First-principles data

| Formula | Space group | Method | Result |
|---|---|---|---|
| Na3AlP2 (sodium aluminum phosphide) | Ibam, no. 72 | DFT-r2SCAN | temperature coefficient of the conduction band edge at room temperature (fixed lattice) -0.18 meV/K; CBM ZPR (fixed lattice) -63 meV; phonon-induced CBM shift at room temperature in a fixed cell -99 meV |
| Zn3BeSe4 (zinc beryllium selenide) | P-43m, no. 215 | DFT-r2SCAN | temperature coefficient of the conduction band edge at room temperature (fixed lattice) -0.21 meV/K; CBM ZPR (fixed lattice) -33 meV; phonon-induced CBM shift at room temperature in a fixed cell -79 meV |
| GaAl7O12 | R-3 | DFT-r2SCAN | temperature coefficient of the valence band edge at room temperature (fixed lattice) 0.29 meV/K; ZPR_v at fixed lattice constants 428 meV; VB edge energy shift ΔEv at room temperature excluding lattice expansion 464 meV |
| Sr(SCN)2 | C2/c, no. 15 | DFT-r2SCAN | temperature coefficient of the conduction band edge at room temperature (fixed lattice) -0.77 meV/K; CBM ZPR (fixed lattice) -233 meV; phonon-induced CBM shift at room temperature in a fixed cell -391 meV |
| Cu2CdGeS4 | I-42m | DFT-r2SCAN | temperature coefficient of the valence band edge at room temperature (fixed lattice) 0.00 meV/K; ZPR_v at fixed lattice constants 18 meV; VB edge energy shift ΔEv at room temperature excluding lattice expansion 14 meV |
| Cu2BeSiS4 | I-42m, no. 121 | DFT-r2SCAN | temperature coefficient of the valence band edge at room temperature (fixed lattice) 0.00 meV/K; ZPR_v at fixed lattice constants 33 meV; VB edge energy shift ΔEv at room temperature excluding lattice expansion 27 meV |
| SrB2Se6 | Cmc21 | DFT-r2SCAN | temperature coefficient of the valence band edge at room temperature (fixed lattice) 0.41 meV/K; ZPR_v at fixed lattice constants 67 meV; VB edge energy shift ΔEv at room temperature excluding lattice expansion 164 meV |
| CaSc2O4 (calcium scandium oxide) | Pnma, no. 62 | DFT-r2SCAN | temperature coefficient of the valence band edge at room temperature (fixed lattice) 0.19 meV/K; ZPR_v at fixed lattice constants 265 meV; VB edge energy shift ΔEv at room temperature excluding lattice expansion 287 meV |
| MgBe2Se3 (magnesium beryllium selenide) | Cc, no. 9 | DFT-r2SCAN | temperature coefficient of the conduction band edge at room temperature (fixed lattice) -0.17 meV/K; CBM ZPR (fixed lattice) -68 meV; phonon-induced CBM shift at room temperature in a fixed cell -95 meV |
| HfZr3O8 (hafnium zirconium oxide) | P-1, no. 2 | DFT-r2SCAN | temperature coefficient of the conduction band edge at room temperature (fixed lattice) -0.12 meV/K; CBM ZPR (fixed lattice) -222 meV; phonon-induced CBM shift at room temperature in a fixed cell -234 meV |
| Ag2In2Te3S | C2, no. 5 | DFT-r2SCAN | temperature coefficient of the conduction band edge at room temperature (fixed lattice) -0.10 meV/K; CBM ZPR (fixed lattice) -15 meV; phonon-induced CBM shift at room temperature in a fixed cell -37 meV |
| orthorhombic AgInS2 | - | DFT-r2SCAN | temperature coefficient of the conduction band edge at room temperature (fixed lattice) -0.11 meV/K; CBM ZPR (fixed lattice) -32 meV; phonon-induced CBM shift at room temperature in a fixed cell -53 meV |
| 1T-PtS2 | P-3m1, no. 164 | DFT-r2SCAN | temperature coefficient of the valence band edge at room temperature (fixed lattice) 0.13 meV/K; ZPR_v at fixed lattice constants 17 meV; VB edge energy shift ΔEv at room temperature excluding lattice expansion 48 meV |
| Zn4SeS3 | P-43m | DFT-r2SCAN | temperature coefficient of the conduction band edge at room temperature (fixed lattice) -0.22 meV/K; CBM ZPR (fixed lattice) -44 meV; phonon-induced CBM shift at room temperature in a fixed cell -90 meV |
| wurtz-stannite AgCd2GaS4 | - | DFT-r2SCAN | temperature coefficient of the conduction band edge at room temperature (fixed lattice) -0.17 meV/K; CBM ZPR (fixed lattice) -38 meV; phonon-induced CBM shift at room temperature in a fixed cell -73 meV |
| 2H-MoSe2 | - | DFT-r2SCAN | temperature coefficient of the conduction band edge at room temperature (fixed lattice) -0.17 meV/K; CBM ZPR (fixed lattice) -25 meV; phonon-induced CBM shift at room temperature in a fixed cell -58 meV |
| La6MoO12 (lanthanum molybdenum oxide) | R-3, no. 148 | DFT-r2SCAN | temperature coefficient of the conduction band edge at room temperature (fixed lattice) -0.35 meV/K; CBM ZPR (fixed lattice) -537 meV; phonon-induced CBM shift at room temperature in a fixed cell -611 meV |
| Cu2ZnSiSeS3 | Cm, no. 8 | DFT-r2SCAN | temperature coefficient of the valence band edge at room temperature (fixed lattice) 0.04 meV/K; ZPR_v at fixed lattice constants 28 meV; VB edge energy shift ΔEv at room temperature excluding lattice expansion 33 meV |
| half-Heusler YNiBi | - | DFT-r2SCAN | temperature coefficient of the valence band edge at room temperature (fixed lattice) 0.07 meV/K; ZPR_v at fixed lattice constants 8 meV; VB edge energy shift ΔEv at room temperature excluding lattice expansion 23 meV |
| CdZn4Se4S | Imm2 | DFT-r2SCAN | temperature coefficient of the conduction band edge at room temperature (fixed lattice) -0.19 meV/K; CBM ZPR (fixed lattice) -28 meV; phonon-induced CBM shift at room temperature in a fixed cell -73 meV |
| MgCd3Te4 (magnesium cadmium telluride) | I-42m, no. 121 | DFT-r2SCAN | temperature coefficient of the conduction band edge at room temperature (fixed lattice) -0.19 meV/K; CBM ZPR (fixed lattice) -19 meV; phonon-induced CBM shift at room temperature in a fixed cell -69 meV |
| wurtzite MgTe | - | DFT-r2SCAN | temperature coefficient of the valence band edge at room temperature (fixed lattice) 0.46 meV/K; ZPR_v at fixed lattice constants 67 meV; VB edge energy shift ΔEv at room temperature excluding lattice expansion 173 meV |
| LiBiF4 | I41/a | DFT-r2SCAN | temperature coefficient of the conduction band edge at room temperature (fixed lattice) -0.99 meV/K; CBM ZPR (fixed lattice) -410 meV; phonon-induced CBM shift at room temperature in a fixed cell -584 meV |
| Na2TiI6 | P21/c | DFT-r2SCAN | temperature coefficient of the conduction band edge at room temperature (fixed lattice) -0.29 meV/K; CBM ZPR (fixed lattice) -61 meV; phonon-induced CBM shift at room temperature in a fixed cell -123 meV |
| MgCdSn2As4 | I-4 | DFT-r2SCAN | temperature coefficient of the valence band edge at room temperature (fixed lattice) 0.15 meV/K; ZPR_v at fixed lattice constants 17 meV; VB edge energy shift ΔEv at room temperature excluding lattice expansion 53 meV |
| BeAs2 (beryllium arsenide) | C2/c, no. 15 | DFT-r2SCAN | temperature coefficient of the valence band edge at room temperature (fixed lattice) 0.11 meV/K; ZPR_v at fixed lattice constants 30 meV; VB edge energy shift ΔEv at room temperature excluding lattice expansion 52 meV |
| SnS2 | Fd-3m | DFT-r2SCAN | temperature coefficient of the valence band edge at room temperature (fixed lattice) 0.40 meV/K; ZPR_v at fixed lattice constants 84 meV; VB edge energy shift ΔEv at room temperature excluding lattice expansion 164 meV |
| HgCd3S4 | P-43m | DFT-r2SCAN | temperature coefficient of the conduction band edge at room temperature (fixed lattice) -0.09 meV/K; CBM ZPR (fixed lattice) -29 meV; phonon-induced CBM shift at room temperature in a fixed cell -46 meV |
| CaGeO3 wollastonite | - | DFT-r2SCAN | temperature coefficient of the valence band edge at room temperature (fixed lattice) 0.73 meV/K; ZPR_v at fixed lattice constants 432 meV; VB edge energy shift ΔEv at room temperature excluding lattice expansion 562 meV |
| InGeTe3 | P-31m, no. 162 | DFT-r2SCAN | temperature coefficient of the conduction band edge at room temperature (fixed lattice) -0.03 meV/K; CBM ZPR (fixed lattice) -12 meV; phonon-induced CBM shift at room temperature in a fixed cell -17 meV |
| wollastonite (CaSiO3) | P-1 | DFT-r2SCAN | temperature coefficient of the valence band edge at room temperature (fixed lattice) 0.62 meV/K; ZPR_v at fixed lattice constants 492 meV; VB edge energy shift ΔEv at room temperature excluding lattice expansion 598 meV |
| NaCl-type CdS | - | DFT-r2SCAN | temperature coefficient of the conduction band edge at room temperature (fixed lattice) 0.55 meV/K; CBM ZPR (fixed lattice) 26 meV; phonon-induced CBM shift at room temperature in a fixed cell 156 meV |